| compound | case | functional | remark | change from the bulk in the spacing between cation layers 7 and 8 (counted from the face with the higher vacuum level) [%] |
|---|---|---|---|---|
| slab model of the monoclinic Hf0.5Zr0.5O2 (110) surface (P21/c, free-standing, 8 cation layers) | Hf and Zr in alternate planes, with 1 H2O taken up on each face per 38 Å² cell | r2SCAN+rVV10 | not checked against measurements; sensitive to the arrangement of H | -10.9 |